With HSE06 ΔSCF on r²SCAN+rVV10 geometries, we obtain for a surface Hf atom (bonded to 6 O, and to N of the adsorbate; 1.5 Å below the adsorbate-free surface's top heavy atom) beside intact adsorbed SiMe2(NMe2)2 on hydroxylated monoclinic HfO2(-111), with 2.3 terminal OH and 2.3 bridging OH per nm² (coverage 0.76 per nm²) (remark: its lab check passed, but had no case like this; its calibration, in a metal, may not carry over; less sure for a transition metal in a compound) a core-level Hf 4f7/2 binding energy (from the vacuum level of the adsorbate-free surface, calibrated to one measured line) of 21.58 eV.
With r²SCAN+rVV10, we obtain for the reaction GaCH3(g) + H* → GaH(CH3)* (insertion in a surface bond) at a surface Al atom on hydrogen-covered AlN(0001) (H on three top atoms in four, 1.00 nm² cell) (remark: the saddle may be that of another motion) a Ga-Al distance at the transition state (a bond that the reaction forms) of 2.66 Å, a Ga-H distance at the transition state (a bond that the reaction forms) of 1.56 Å, a Al-H distance at the transition state (a bond that the reaction breaks) of 3.12 Å and a lower bound on the transition state's imaginary frequency of 124 cm-1.
Calculations on an O atom (bonded to 1 In, 1 Ga and 1 Zn; 3.00 Å from the defect) at interstitial H (charge +1; as a hydroxyl; nearest metals Zn at 2.6 Å, In at 2.7 Å, In at 2.8 Å, Ga at 3.2 Å and Ga at 3.2 Å) in low-density amorphous structure of InGaZnO4 at 5.53 grams per cubic centimetre with r2SCAN meta-GGA (remark: such values missed their lab check; a learned potential made the glass; includes a lasting rearrangement of the glass) yield a quadrupole coupling C_Q of ¹⁷O of 5.25 MHz and a field-gradient asymmetry η of 0.83.
Calculations on the reaction SiI* + H* → HI* + Si* on Ru/Si-terminated CsCl-type RuSi(110) with harmonic transition-state theory on optB88-vdW//rev-vdW-DF2 (remark: the same calculation in rev-vdW-DF2 missed its lab check on barriers) yield a log10 of the forward rate constant in s⁻¹ (200 °C, per site at unit coverages) of -2.2, a log10 of the forward rate constant in s⁻¹ (300 °C, per site at unit coverages) of 0.5, a log10 of the forward rate constant in s⁻¹ (400 °C, per site at unit coverages) of 2.4 and a log10 of the backward rate constant in s⁻¹ (300 °C, per site at unit coverages) of 10.2.
With HSE06 hybrid DFT, we obtain for a vacancy of O in α-quartz SiO2 (P3221) (charge -1, spin 1/2, about C1 symmetry, nucleus: O with 2 Si at 1.60 to 1.62 Å, 3.74 Å from the atom with the most spin) (remark: a lower, rearranged state exists) a net p spin on the atom (in its PAW sphere) of 0.002 electrons.
Calculations on an isolated neutral Nb–Os atom pair (lowest electronic state found, relative to the separate atoms) with scalar-relativistic Hartree-Fock (remark: not checked against measurements; lacks spin-orbit coupling, which matters here) yield an interaction energy (1.8 Å apart) of 3.778 eV and an interaction energy (2 Å apart) of 1.238 eV.
Calculations on K (single atom) / free-standing pristine 1L 1T-TiS2 (at the transition state for passing through) with r²SCAN+rVV10 yield a distance from the sheet's mid-plane of 0.01 Å, a Bader charge of K of 0.73 e, a Hirshfeld moment of K of 0.01 μB, a net spin moment of 1 μB, a shortest K-Ti distance of 2.72 Å and a shortest K-S distance of 2.74 Å.
With LDA on r²SCAN+rVV10 geometries, we obtain for a free-standing (001) film of 6 cation layers cut from polar orthorhombic (Pca21) Hf0.5Zr0.5O2 (polar axis c, Hf and Zr in alternate planes, with 1 × (F⁻ added on the positive face and O replaced by F on the negative face) per 26 Å² cell) (remark: not checked against measurements; rough, as the bare film leaves this phase) an energy change from the bare film (per pair of charges put on the faces, taking up HF and giving off H2O, negative if favorable) of -2.423 eV.
Calculations on polar orthorhombic (Pca21) ZrO2 with Ge on 6.25% of the cation sites ((001) film at -3% biaxial strain, one quasi-random Zr30Ge2O64 cell, uniform polarization reversal through the tetragonal structure) with DFT-LDA (remark: not checked against measurements) yield a switching barrier of 37.6 meV per formula unit, an energy of the reversed state relative to the start, with the dopants left in place of 9.7 meV per formula unit and a spontaneous polarization (half the charge switched along c) of 58.2 μC/cm².
With r²SCAN-D4//ωB97X-D3(BJ), we obtain for the gas-phase dissociative electron attachment e⁻ + GeH2(OMe) → GeH2 + OCH3⁻ (remark: not checked against measurements) a thermochemical threshold energy at 0 K of 1.28 eV.
With ωB97M-V//PBE0-D3(BJ), we obtain for the gas-phase reaction BiH2 → BiH + H (remark: not checked against measurements; spin-orbit coupling is treated only roughly) a bond dissociation enthalpy at 298 K of 205.5 kJ/mol, a Gibbs energy of reaction at 298 K and 1 bar of 180 kJ/mol, a Gibbs energy of reaction at 500 K and 1 bar of 161 kJ/mol and a Gibbs energy of reaction at 700 K and 1 bar of 143 kJ/mol.
Calculations on an O atom (neighbours Ga at 1.85 Å (which has 4 O), Ga at 1.90 Å (3 O), Zn at 1.94 Å (5 O); 3.06 Å from the defect) at an O vacancy (charge +1; the missing O was bonded to 1 Ga and 3 Zn; nearest metals Ga at 2.0 Å, Zn at 2.2 Å, Zn at 2.3 Å, Zn at 2.7 Å and Zn at 3.3 Å) in amorphous Ga-Zn oxide (Ga:Zn = 1:2) with LAK on r²SCAN geometries (remark: a learned potential made the glass; this form is never the stable one in HSE06) yield a net s spin on the atom (in its PAW sphere) of 0.007 electrons and a net p spin on the atom (in its PAW sphere) of 0.048 electrons.
With r2SCAN meta-GGA, we obtain for W-doped In2O3 (Ia-3, 6.25% of In sites substituted, 1.9×10²¹ cm⁻³) (periodic array of neutral dopants, site beside 6 O, at the undoped r2SCAN lattice, site symmetry 2, no spin-orbit coupling) (remark: the same calculation in HSE06 missed its lab check; another form is close in energy, and other methods may prefer it) a computed change in the band gap (undoped host with as many electrons in jellium) of -0.041 eV, a rise of the absorption edge (undoped host with as many electrons in jellium) of 1.685 eV, an optical effective mass (undoped host with as many electrons in jellium) of 0.462 m_e and a unscreened plasma energy (undoped host with as many electrons in jellium) of 2.39 eV.
Calculations on the reaction MoCl5 → MoCl4* + Cl* at a full inhibitor layer of pyrrole (bound by pyrrole + OH* → C4H4N* + H2O; 2.7 per nm²) on amorphous Al2O3 surface bearing 7.2 OH groups per nm² (1.11 nm² cell) with HSE06-D3(BJ)//r²SCAN+rVV10 (remark: not checked against measurements; its electronic state is in doubt; one patch of a glass that a learned potential made; the slab has a lower form) yield a transition-state energy (relative to the separated reactants) of -0.44 eV, an activation barrier (from the adsorbed state) of 1.27 eV and a shift of the transition-state energy by the inhibitor (inhibited less uninhibited surface, each at its best site) of 1.52 eV.
Calculations on the gas-phase dissociative ionization e⁻ + Hdmap → CH2NMe2 + CH3CHOH⁺ + 2 e⁻ (parent molecule: 1-dimethylamino-2-propanol) with B2GP-PLYP-D3(BJ)//ωB97X-D3(BJ) (remark: this method's mean absolute error is over its lab check's limit) yield a thermochemical threshold energy at 0 K of 9.94 eV.
With RPBE on r²SCAN geometries, we obtain for the complex stacking fault (CSF) on (111) in Ir3Ta (Pm-3m) (with a shift of 1/6[11-2]) (remark: the same calculation in r2SCAN missed its lab check) a fault energy of 778 mJ/m².
Calculations on the reaction Ru(EtCp)2 → C14H17Ru* + H* (by C-H scission; Ru(EtCp)2 = bis(ethylcyclopentadienyl)ruthenium) at a full inhibitor layer of (dimethylamino)trimethylsilane (bound by SiMe3(NMe2) → SiC5H14N* + ½ H2; 2.0 per nm²) on Co (0001), bare (1.47 nm² cell, gas at 10 Pa) with transition-state theory on rev-vdW-DF2//r²SCAN+rVV10 (remark: not checked against measurements; the inhibitors move aside, over an unknown barrier; with estimated vibrations) yield a Arrhenius activation energy of the reaction from the adsorbed state (250 °C) of 0.91 eV, a log10 of the rate constant of the reaction from the adsorbed state in s⁻¹ (250 °C) of 4.3, a log10 of the reverse rate constant in s⁻¹ (250 °C) of 8.1 and a log10 of the reaction probability per collision (250 °C) of -7.4.
Calculations on gaseous SnCl4(NH3) (name: amminetetrachlorotin) with B2GP-PLYP-D3(BJ)//ωB97X-D3(BJ) (remark: not checked against measurements) yield a vertical ionization energy of 11.00 eV, an adiabatic ionization energy of 10.00 eV, a vertical electron affinity of 0.96 eV, an adiabatic electron affinity of 2.08 eV and an anion vertical detachment energy of 3.64 eV.
With LAK on r²SCAN geometries, we obtain for an In atom (bonded to 6 O; to 5 O without the defect; 3.00 Å from the defect) at interstitial H (charge -1; as a hydroxyl; nearest metals In at 2.7 Å, In at 2.7 Å, In at 2.8 Å, In at 3.0 Å and In at 3.1 Å) in amorphous-phase In2O3 (remark: such values missed their lab check, which had only other elements; a learned potential made the glass; it may ionize in a larger cell; metals trap two of the electrons, and in HSE06 such forms are almost never as stable as charge +1; the sign means little, as η is near 1) a quadrupole coupling C_Q of ¹¹⁵In of -233 MHz.
With r²SCAN+rVV10, we obtain for an O atom (bonded to C; one of 6 alike) of gaseous hexacarbonylmolybdenum (Mo(CO)6) (isolated molecule) a bond length O-C of 1.14 Å.
Calculations on the reaction Si2H6(g) + H* → SiH3* + SiH4(g) (exchange with a surface group; the molecule's Si atom gives one of its own H atoms to the leaving group, and takes the surface's) at a surface Si atom on H-covered Si(001)-2×1, with one C atom just under the site (2.36 nm² cell) with transition-state theory on rev-vdW-DF2//r²SCAN+rVV10 (remark: not checked against measurements) yield a log10 of the rate constant of crossing the barrier in s⁻¹ (from the adsorbed state, 800 °C) of 4.1.
Calculations on interstitial H in amorphous In-Ga-Zn oxide (In:Ga:Zn = 1:3:2) (mean over samples) with DD-PBE0 (remark: a learned potential made the glass; the activation energy is too high, to judge by measurements) yield a long-range migration barrier from the deepest site (charge +1) of 1.40 eV.
Calculations on a Ga atom (with a share of the trapped electrons; neighbours O at 1.83, 1.93 and 2.08 Å; nearest metal In at 2.61 Å; 4.43 Å from the defect) at interstitial H (charge -1; as a hydroxyl; nearest metals Ga at 2.3 Å, In at 2.6 Å, In at 2.7 Å, Ga at 2.7 Å and In at 2.9 Å) in amorphous mixed oxide of indium, gallium and zinc in the atomic proportions 2:2:1 with HSE06 on r²SCAN geometries (remark: such values missed their lab check; a learned potential made the glass; the structure isn't a minimum in HSE06; metals trap two of the electrons, and in HSE06 such forms are almost never as stable as charge +1; the sign means little, as η is near 1) yield a quadrupole coupling C_Q of ⁷¹Ga of 32.7 MHz and a field-gradient asymmetry η of 0.94.
With CCSD(T)//PBE0-D3(BJ), we obtain for the gas-phase reaction BiCl2(NEtMe) → BiCl2 + NEtMe (remark: not checked against measurements) a bond dissociation enthalpy at 298 K of 196.1 kJ/mol.